{"compound": "intermetallic Ti2MoMn", "space_group": "P4/mmm, #123", "method": "DFT-r2SCAN", "plasma frequency ω_p [eV]": 3.69, "√⟨v_F²⟩ [×10⁵ m/s]": 2.52, "ρλ [×10⁻¹⁶ Ω m²]": 9.99, "lowest plasma frequency ω_p [eV]": 1.82, "maximum Drude plasma frequency [eV]": 4.33, "ρ_0λ along the best axis [×10⁻¹⁶ Ω m²]": 7.26}
{"compound": "Ta3Ga2C (tantalum gallium carbide)", "space_group": "P4_132, #213", "method": "DFT-r2SCAN", "plasma frequency ω_p [eV]": 2.04, "√⟨v_F²⟩ [×10⁵ m/s]": 3.23, "ρλ [×10⁻¹⁶ Ω m²]": 40.5}
{"compound": "intermetallic TcIr", "space_group": "P-6m2, #187", "method": "DFT-r2SCAN", "plasma frequency ω_p [eV]": 7.95, "√⟨v_F²⟩ [×10⁵ m/s]": 6.95, "ρλ [×10⁻¹⁶ Ω m²]": 5.52, "lowest plasma frequency ω_p [eV]": 7.80, "maximum Drude plasma frequency [eV]": 8.22, "ρ_0λ along the best axis [×10⁻¹⁶ Ω m²]": 4.89}
{"compound": "Ti2Mn3Co", "space_group": "R-3m", "method": "DFT-r2SCAN", "plasma frequency ω_p [eV]": 3.33, "√⟨v_F²⟩ [×10⁵ m/s]": 2.80, "ρλ [×10⁻¹⁶ Ω m²]": 14.7, "lowest plasma frequency ω_p [eV]": 3.23, "maximum Drude plasma frequency [eV]": 3.52, "ρ_0λ along the best axis [×10⁻¹⁶ Ω m²]": 14.1}
{"compound": "intermetallic Nb3Mo2Mn", "space_group": "Cmmm, #65", "method": "DFT-r2SCAN", "plasma frequency ω_p [eV]": 3.56, "√⟨v_F²⟩ [×10⁵ m/s]": 3.54, "ρλ [×10⁻¹⁶ Ω m²]": 15.5, "lowest plasma frequency ω_p [eV]": 2.82, "maximum Drude plasma frequency [eV]": 4.14, "ρ_0λ along the best axis [×10⁻¹⁶ Ω m²]": 11.8}
{"compound": "intermetallic Ba3AgIn3", "space_group": "C2/m, #12", "method": "DFT-r2SCAN", "plasma frequency ω_p [eV]": 1.89, "√⟨v_F²⟩ [×10⁵ m/s]": 2.25, "ρλ [×10⁻¹⁶ Ω m²]": 35.0, "lowest plasma frequency ω_p [eV]": 1.67, "maximum Drude plasma frequency [eV]": 2.06, "ρ_0λ along the best axis [×10⁻¹⁶ Ω m²]": 30.1}
{"compound": "intermetallic PdPtAg2", "space_group": "P6_3/mmc, #194", "method": "DFT-r2SCAN", "plasma frequency ω_p [eV]": 6.44, "√⟨v_F²⟩ [×10⁵ m/s]": 7.65, "ρλ [×10⁻¹⁶ Ω m²]": 9.62, "lowest plasma frequency ω_p [eV]": 4.93, "maximum Drude plasma frequency [eV]": 7.08, "ρ_0λ along the best axis [×10⁻¹⁶ Ω m²]": 7.78}
{"compound": "intermetallic Ca2CuIn3", "space_group": "Cm, #8", "method": "DFT-r2SCAN", "plasma frequency ω_p [eV]": 3.96, "√⟨v_F²⟩ [×10⁵ m/s]": 5.97, "ρλ [×10⁻¹⁶ Ω m²]": 20.6, "lowest plasma frequency ω_p [eV]": 3.44, "maximum Drude plasma frequency [eV]": 4.48, "ρ_0λ along the best axis [×10⁻¹⁶ Ω m²]": 16.8}
{"compound": "CrSb2Te6Tl3", "space_group": "C2/m, #12", "method": "r2SCAN+rVV10", "plasma frequency ω_p [eV]": 0.35, "√⟨v_F²⟩ [×10⁵ m/s]": 2.30, "ρλ [×10⁻¹⁶ Ω m²]": 984, "lowest plasma frequency ω_p [eV]": 0.32, "maximum Drude plasma frequency [eV]": 0.38, "ρ_0λ along the best axis [×10⁻¹⁶ Ω m²]": 791}
{"compound": "YSc2Cu4Ge4 (yttrium scandium copper germanide)", "space_group": "Immm, #71", "method": "DFT-r2SCAN", "plasma frequency ω_p [eV]": 3.11, "√⟨v_F²⟩ [×10⁵ m/s]": 5.72, "ρλ [×10⁻¹⁶ Ω m²]": 30.6, "lowest plasma frequency ω_p [eV]": 2.45, "maximum Drude plasma frequency [eV]": 3.66, "ρ_0λ along the best axis [×10⁻¹⁶ Ω m²]": 24.3}
{"compound": "PtAg3", "space_group": "R-3m", "method": "DFT-r2SCAN", "plasma frequency ω_p [eV]": 7.34, "√⟨v_F²⟩ [×10⁵ m/s]": 10.2, "ρλ [×10⁻¹⁶ Ω m²]": 9.59, "lowest plasma frequency ω_p [eV]": 6.12, "maximum Drude plasma frequency [eV]": 7.87, "ρ_0λ along the best axis [×10⁻¹⁶ Ω m²]": 8.06}
{"compound": "Rh4Zn3Sn", "space_group": "R-3m", "method": "DFT-r2SCAN", "plasma frequency ω_p [eV]": 5.42, "√⟨v_F²⟩ [×10⁵ m/s]": 7.33, "ρλ [×10⁻¹⁶ Ω m²]": 13.0, "lowest plasma frequency ω_p [eV]": 5.06, "maximum Drude plasma frequency [eV]": 5.59, "ρ_0λ along the best axis [×10⁻¹⁶ Ω m²]": 12.4}
{"compound": "intermetallic BaMg2PtGa", "space_group": "I4mm, #107", "method": "DFT-r2SCAN", "plasma frequency ω_p [eV]": 4.32, "√⟨v_F²⟩ [×10⁵ m/s]": 4.58, "ρλ [×10⁻¹⁶ Ω m²]": 14.5, "lowest plasma frequency ω_p [eV]": 4.17, "maximum Drude plasma frequency [eV]": 4.60, "ρ_0λ along the best axis [×10⁻¹⁶ Ω m²]": 13.6}
{"compound": "ordered W0.5Mo0.5Te0.5SeS0.5", "space_group": "P3m1, #156", "method": "r2SCAN+rVV10", "plasma frequency ω_p [eV]": 0.52, "√⟨v_F²⟩ [×10⁵ m/s]": 1.83, "ρλ [×10⁻¹⁶ Ω m²]": 366, "lowest plasma frequency ω_p [eV]": 0.00, "maximum Drude plasma frequency [eV]": 0.64, "ρ_0λ along the best axis [×10⁻¹⁶ Ω m²]": 244}
{"compound": "Ba2SbTe5Zn", "space_group": "Cmc2_1, #36", "method": "r2SCAN+rVV10", "plasma frequency ω_p [eV]": 3.32, "√⟨v_F²⟩ [×10⁵ m/s]": 8.17, "ρλ [×10⁻¹⁶ Ω m²]": 39.6, "lowest plasma frequency ω_p [eV]": 0.13, "maximum Drude plasma frequency [eV]": 4.20, "ρ_0λ along the best axis [×10⁻¹⁶ Ω m²]": 24.3}
{"compound": "Ni9Sn2S2", "space_group": "I-4m2", "method": "DFT-r2SCAN", "plasma frequency ω_p [eV]": 3.05, "√⟨v_F²⟩ [×10⁵ m/s]": 3.01, "ρλ [×10⁻¹⁶ Ω m²]": 16.7, "lowest plasma frequency ω_p [eV]": 1.89, "maximum Drude plasma frequency [eV]": 3.49, "ρ_0λ along the best axis [×10⁻¹⁶ Ω m²]": 12.8}
{"compound": "Sr2MgGa2", "space_group": "C2/m", "method": "DFT-r2SCAN", "plasma frequency ω_p [eV]": 2.77, "√⟨v_F²⟩ [×10⁵ m/s]": 3.46, "ρλ [×10⁻¹⁶ Ω m²]": 24.2, "lowest plasma frequency ω_p [eV]": 2.09, "maximum Drude plasma frequency [eV]": 3.08, "ρ_0λ along the best axis [×10⁻¹⁶ Ω m²]": 19.3}
{"compound": "intermetallic SrY3Ir8", "space_group": "R3m, #160", "method": "DFT-r2SCAN", "plasma frequency ω_p [eV]": 2.90, "√⟨v_F²⟩ [×10⁵ m/s]": 2.87, "ρλ [×10⁻¹⁶ Ω m²]": 18.1, "lowest plasma frequency ω_p [eV]": 2.73, "maximum Drude plasma frequency [eV]": 2.98, "ρ_0λ along the best axis [×10⁻¹⁶ Ω m²]": 17.2}
{"compound": "Ti3Ni2Pd2Sb4 (titanium nickel palladium antimonide)", "space_group": "Pm, #6", "method": "DFT-r2SCAN", "plasma frequency ω_p [eV]": 0.94, "√⟨v_F²⟩ [×10⁵ m/s]": 1.70, "ρλ [×10⁻¹⁶ Ω m²]": 104, "lowest plasma frequency ω_p [eV]": 0.58, "maximum Drude plasma frequency [eV]": 1.24, "ρ_0λ along the best axis [×10⁻¹⁶ Ω m²]": 65.6}
{"compound": "intermetallic La6NiAg2", "space_group": "P2_1/c, #14", "method": "DFT-r2SCAN", "plasma frequency ω_p [eV]": 1.62, "√⟨v_F²⟩ [×10⁵ m/s]": 1.68, "ρλ [×10⁻¹⁶ Ω m²]": 34.3, "lowest plasma frequency ω_p [eV]": 1.48, "maximum Drude plasma frequency [eV]": 1.76, "ρ_0λ along the best axis [×10⁻¹⁶ Ω m²]": 30.3}
{"compound": "ZnV2Te4 (zinc vanadium telluride)", "space_group": "I4_1/amd, #141", "method": "r2SCAN+rVV10", "plasma frequency ω_p [eV]": 0.85, "√⟨v_F²⟩ [×10⁵ m/s]": 2.28, "ρλ [×10⁻¹⁶ Ω m²]": 174, "lowest plasma frequency ω_p [eV]": 0.80, "maximum Drude plasma frequency [eV]": 0.96, "ρ_0λ along the best axis [×10⁻¹⁶ Ω m²]": 146}
{"compound": "YCu2B2C", "space_group": "I4/mmm", "method": "DFT-r2SCAN", "plasma frequency ω_p [eV]": 5.12, "√⟨v_F²⟩ [×10⁵ m/s]": 7.47, "ρλ [×10⁻¹⁶ Ω m²]": 14.5, "lowest plasma frequency ω_p [eV]": 4.46, "maximum Drude plasma frequency [eV]": 5.42, "ρ_0λ along the best axis [×10⁻¹⁶ Ω m²]": 13.0}
{"compound": "intermetallic Ni3Pd2Pt", "space_group": "P-1, #2", "method": "DFT-r2SCAN", "plasma frequency ω_p [eV]": 4.80, "√⟨v_F²⟩ [×10⁵ m/s]": 3.53, "ρλ [×10⁻¹⁶ Ω m²]": 10.3, "lowest plasma frequency ω_p [eV]": 4.31, "maximum Drude plasma frequency [eV]": 5.11, "ρ_0λ along the best axis [×10⁻¹⁶ Ω m²]": 9.02}
{"compound": "intermetallic Ni2AuIn", "space_group": "Fm-3m, #225", "method": "DFT-r2SCAN", "plasma frequency ω_p [eV]": 6.20, "√⟨v_F²⟩ [×10⁵ m/s]": 6.15, "ρλ [×10⁻¹⁶ Ω m²]": 7.99}
{"compound": "Sr2Pd6P", "space_group": "C2/m", "method": "DFT-r2SCAN", "plasma frequency ω_p [eV]": 3.68, "√⟨v_F²⟩ [×10⁵ m/s]": 4.54, "ρλ [×10⁻¹⁶ Ω m²]": 18.3, "lowest plasma frequency ω_p [eV]": 3.15, "maximum Drude plasma frequency [eV]": 4.54, "ρ_0λ along the best axis [×10⁻¹⁶ Ω m²]": 12.7}
{"compound": "ErCo6Ge6", "space_group": "P6/mmm", "method": "DFT-r2SCAN", "plasma frequency ω_p [eV]": 2.23, "√⟨v_F²⟩ [×10⁵ m/s]": 3.38, "ρλ [×10⁻¹⁶ Ω m²]": 35.8, "lowest plasma frequency ω_p [eV]": 1.72, "maximum Drude plasma frequency [eV]": 2.99, "ρ_0λ along the best axis [×10⁻¹⁶ Ω m²]": 20.8}
{"compound": "Ni5Zn4In", "space_group": "P4/mmm", "method": "DFT-r2SCAN", "plasma frequency ω_p [eV]": 5.30, "√⟨v_F²⟩ [×10⁵ m/s]": 5.02, "ρλ [×10⁻¹⁶ Ω m²]": 9.57, "lowest plasma frequency ω_p [eV]": 5.07, "maximum Drude plasma frequency [eV]": 5.41, "ρ_0λ along the best axis [×10⁻¹⁶ Ω m²]": 8.44}
{"compound": "Zr4As3P", "space_group": "R-3m", "method": "DFT-r2SCAN", "plasma frequency ω_p [eV]": 4.40, "√⟨v_F²⟩ [×10⁵ m/s]": 5.64, "ρλ [×10⁻¹⁶ Ω m²]": 15.7, "lowest plasma frequency ω_p [eV]": 3.01, "maximum Drude plasma frequency [eV]": 4.96, "ρ_0λ along the best axis [×10⁻¹⁶ Ω m²]": 12.7}
{"compound": "intermetallic Mg2NiIn", "space_group": "P6_3/mmc, #194", "method": "DFT-r2SCAN", "plasma frequency ω_p [eV]": 5.08, "√⟨v_F²⟩ [×10⁵ m/s]": 7.05, "ρλ [×10⁻¹⁶ Ω m²]": 14.1, "lowest plasma frequency ω_p [eV]": 3.71, "maximum Drude plasma frequency [eV]": 5.64, "ρ_0λ along the best axis [×10⁻¹⁶ Ω m²]": 12.0}
{"compound": "intermetallic Ni2Rh", "space_group": "P2_1/m, #11", "method": "DFT-r2SCAN", "plasma frequency ω_p [eV]": 5.56, "√⟨v_F²⟩ [×10⁵ m/s]": 3.84, "ρλ [×10⁻¹⁶ Ω m²]": 7.02, "lowest plasma frequency ω_p [eV]": 5.04, "maximum Drude plasma frequency [eV]": 6.35, "ρ_0λ along the best axis [×10⁻¹⁶ Ω m²]": 5.49}
{"compound": "Ca2Ni6P3 (calcium nickel phosphide)", "space_group": "P-62m, #189", "method": "DFT-r2SCAN", "plasma frequency ω_p [eV]": 2.82, "√⟨v_F²⟩ [×10⁵ m/s]": 3.29, "ρλ [×10⁻¹⁶ Ω m²]": 21.4, "lowest plasma frequency ω_p [eV]": 2.75, "maximum Drude plasma frequency [eV]": 2.95, "ρ_0λ along the best axis [×10⁻¹⁶ Ω m²]": 17.4}
{"compound": "Y3Ni7B2 (yttrium nickel boride)", "space_group": "P6_3/mmc, #194", "method": "DFT-r2SCAN", "plasma frequency ω_p [eV]": 2.52, "√⟨v_F²⟩ [×10⁵ m/s]": 2.50, "ρλ [×10⁻¹⁶ Ω m²]": 21.1, "lowest plasma frequency ω_p [eV]": 2.38, "maximum Drude plasma frequency [eV]": 2.77, "ρ_0λ along the best axis [×10⁻¹⁶ Ω m²]": 19.7}